Calculated properties

crystal; symmetry; functional; net spin moment [μB per atom]
HgCdSeS; I212121; r2SCAN+rVV10; 0.00
Sn6SiO8; F-43m; r²SCAN; 0.00